First-principles data

Compound & Symmetry & System & Theory & Remark & Phonon frequency at 50% thermal conductivity accumulation [THz] & Phonon mean-free-path threshold below which 50% of heat conduction occurs [nm] \\
\hline
MgO (magnesium monoxide) & Fm-3m & interstitial Cu, charge state +2, 1 unpaired electron, free-carrier scattering neglected, defect concentration 1 × 10²⁰ cm⁻³, T = 300 K, RTA & HSE06 (partly with r²SCAN force constants) + T-matrix and Boltzmann transport & the same calculation in r2SCAN missed its lab check on dopants that give free carriers; the defect's scattering is probably a little low; leaves out scattering by the defect's spin or reorientation; may not be converged in the phonon mesh; rough, as an atom is too loosely held to be harmonic & 6.8 & 16 \\
zinc blende aluminium antimonide & - & La at the Al position, within the RTA at T = 300 K, neutral vacancy-interstitial-type complex with lanthanum off-center, concentration 1x10^20 cm^-3 & r²SCAN + T-matrix and Boltzmann transport & this method missed its lab check; rough, as an atom is too loosely held to be harmonic & 1.4 & 62 \\
zinc-blende InP & F-43m & interstitial Ni, charge +1, 1 unpaired electron, no free-carrier scattering, 1e20 defects/cm³, 300 K, relaxation-time approximation & r²SCAN + T-matrix and Boltzmann transport & this method missed its lab check on dopants that give free carriers; the defect's scattering is probably a little low; leaves out scattering by the defect's spin or reorientation & 1.1 & 420 \\
diamond cubic elemental silicon & - & substitutional I, charge state +2, 1 unpaired electron, free-carrier scattering neglected, defect concentration 1 × 10²⁰ cm⁻³, T = 300 K, RTA & HSE06 (partly with r²SCAN force constants) + T-matrix and Boltzmann transport & the same calculation in r2SCAN missed its lab check on dopants that give free carriers; leaves out scattering by the defect's spin or reorientation; from a small supercell, whose images affect the defect strongly & 1.4 & 760 \\